AlH2(dmap) adsorbed on Al-terminated θ-CuAl2(001), dmap: 1-dimethylamino-2-propoxide | detailed balance with unit sticking on RPBE//rev-vdW-DF2 (remark: the same calculation in rev-vdW-DF2 missed its lab check on binding energies) | log10 of the thermal desorption rate constant k_des in s⁻¹ at 200 °C: 7.3 | log10 of the thermal desorption rate constant k_des in s⁻¹ at 300 °C: 9.3 | log10 of the thermal desorption rate constant k_des in s⁻¹ at 400 °C: 10.7
interstitial H near the interface of amorphous Al2O3 on amorphous SiO2, 4.9 Å into the amorphous Al2O3 from interface 2, bonded to 1 O at charge +1, bonded to 2 Al at charge -1, Fermi level at the VBM of amorphous Al2O3, against H2 molecules | HSE06 (remark: one site in one model; not checked against measurements) | formation energy for a defect charge of +1: -3.20 eV
bare Au(111), ordered monolayer of the thiol C12H10S (R-SH → RS* + ½ H2, R = biphenyl-4-yl), 3.92 molecules per nm², 2 per cell | rev-vdW-DF2 (remark: this kind of calculation missed its lab check; without the metal adatoms that real thiolates bind; such changes were mostly too negative; without the herringbone reconstruction) | work function shift relative to the uncoated surface: -1.37 eV
trigonal Te [P3₁21, No. 152], silicon at a substitutional site | HSE06 (remark: a further charge may be stable; this method missed its lab check) | highest stable charge state: 0.00 e | lowest charge state that is stable: -2 e
the aqueous cleavage of the W-O bond of WO2(OH)-OWO2OH (a cluster model of WO3) by HCl, 3 further explicit waters, etchant at 1 mol/L, its parts already together, a path on which the metal first binds the new group | r2SCAN-D4/SMD//B3LYP-D4 (remark: this method missed its lab check; includes the metal's uptake of water; the metal may hold too few waters; forms with a further bridge, which can be much lower, were left out) | ΔG of the reactant complex vs. separated reactants (25 °C): -20.4 kJ mol⁻¹ | G(TS1) − G(separated reactants) for W–Cl formation at 25 °C: -19.8 kJ mol⁻¹ | free-energy difference at 25 °C (first intermediate, with the bond intact and a non-water entering group attached to the metal, minus separated reactants): -31.2 kJ mol⁻¹ | ΔG(separated reactants → TS2) at 25 °C (H transfer): 2.4 kJ mol⁻¹ | ΔG of the second intermediate vs. separated reactants (bond intact, new ligand other than H2O on the metal, 25 °C): -4.0 kJ mol⁻¹ | Gibbs energy ΔG of the post-reactive complex relative to the reactants at infinite separation (25 °C): 7.5 kJ mol⁻¹
gas-phase dissociative ionization e⁻ + Zn(SMe)2 → Zn(SMe)⁺ + SMe + 2 e⁻ | CCSD(T)//ωB97X-D3(BJ) (remark: not checked against measurements) | thermochemical threshold at 0 K: 11.14 eV
TiSi2 [Fddd], dissolved Zn, rich limits set by the pure elements or spontaneous vacancies, ignoring other compounds | r2SCAN (remark: this method missed its lab check) | equilibrium activation energy Q for diffusion via Si vacancies in the Ti-rich limit, measured from its lowest-energy site: 2.33 eV | equilibrium Ea for Si-vacancy-assisted diffusion from the ground-state site, Si-rich: 3.12 eV
model SiOCH: methylated a-SiO₂, 2.8 Si-CH₃ nm⁻², 1.4 OH nm⁻², reaction O-H* + Ru(PhEt)(Et-chd) → O-Ru(Et-chd)(PhEt·H)* (Ru(PhEt)(Et-chd) = (1-ethyl-1,4-cyclohexadiene)(ethylbenzene)ruthenium), in-plane cell area 1.45 nm², pressure of the gas 10 Pa | transition-state theory on optB88-vdW//r2SCAN+rVV10 (remark: r2SCAN+rVV10 missed its lab check on sticking probabilities; a lower path may exist; one patch of a glass that a learned potential made; the product can fall back, so it assumes a further step that takes 1 s; the slab may have a lower form; with estimated vibrations) | base-10 logarithm of the per-site net rate in s⁻¹ at 150 °C, assuming no competing reactions: -9.8 | base-10 logarithm of the per-site net rate in s⁻¹ at 250 °C, assuming no competing reactions: -11.0 | base-10 logarithm of the per-site net rate in s⁻¹ at 350 °C, assuming no competing reactions: -11.8 | base-10 logarithm of the per-site net rate in s⁻¹ at 450 °C, assuming no competing reactions: -12.4
gas-phase dissociation CuCp(PF3)⁻ → CuCp⁻ + PF3 | ωB97M-V//ωB97X-D3(BJ) (remark: not checked against measurements; a structure keeps a stray imaginary mode) | dissociation energy at 0 K: 1.24 eV
B3 Ni1 W3 [Cmcm, No. 63], r²SCAN geometry, a < b < c setting | LAK | a-axis ρ₀λ figure of merit in the constant-mean-free-path approximation: 16.2 ×10⁻¹⁶ Ω m² | ρ₀λ product along b (constant mean free path approximation): 13.1 ×10⁻¹⁶ Ω m² | ρλ along the c axis at constant λ: 15.2 ×10⁻¹⁶ Ω m² | ρλ product (constant mean free path, from the direction-averaged conductivity): 14.7 ×10⁻¹⁶ Ω m²
Al [Fm3̄m, No. 225], suspended 1.51 nm diameter [100]-oriented nanowire, 45 atoms per period | r2SCAN | bond deficit of the ideal cut normalised to the bulk bond count (r_cut = 3.38 Å): 19 % | proportion of under-coordinated atoms in the unrelaxed, as-cut geometry: 53 %
reaction MgClI(g) + e⁻ → MgI⁺(g) + Cl(g) + 2e⁻ | ωB97M-V//ωB97X-D3(BJ) (remark: not checked against measurements) | thermochemical threshold at 0 K: 12.13 eV